Computed values

Zr4NiRu (space group I422)
functional: r²SCAN+rVV10
calculated band gap: 0.00 eV

2H-ZnSe, +3.6% shear strain between [11-20] and [1-100]
functional: DFT-HSE06
calculated band gap: 2.38 eV
measured: unstrained ZnSe (wurtzite, P63mc): band gap 2.8 eV

intermetallic HfTaWMo (space group Cmm2, orthorhombic)
functional: DFT (LDA)
calculated band gap: 0.00 eV

MnTe (space group Cmc21), +1.2% biaxial strain in the (100) plane
functional: optB88-vdW+U+SOC
calculated band gap: 1.94 eV
measured: unstrained MnTe (NiAs type, P63/mmc): band gap 1.27 eV

intermetallic Nb₂WMo₉ (space group Immm, orthorhombic)
functional: DFT (LDA)
calculated band gap: 0.00 eV

intermetallic TiCu₂Al (space group Fm3̄m, cubic), +3% uniaxial strain along [110]
functional: DFT-r2SCAN
calculated band gap: 0.00 eV

intermetallic HfAg₂Au (space group I4/mmm, tetragonal)
functional: PBEsol+SOC
calculated band gap: 0.00 eV

TaPt (space group Pmma), +2% uniaxial strain along [001], other dimensions held
functional: DFT-r2SCAN
calculated band gap: 0.00 eV
measured: unstrained TaPt (phase not stated): band gap 0 eV (a metal, no gap)